Calculated properties

compound & theory & remark & log10 of the high-pressure rate constant in s⁻¹ (200 °C) & log10 of the high-pressure rate constant in s⁻¹ (300 °C) & log10 of the high-pressure rate constant in s⁻¹ (400 °C) \\
\hline
gas-phase reaction InCl2(NEt2) → InHCl2 + EtN=CHMe & transition-state theory on PBE0-D3(BJ) & not checked against measurements & -3.1 & -0.3 & 1.7 \\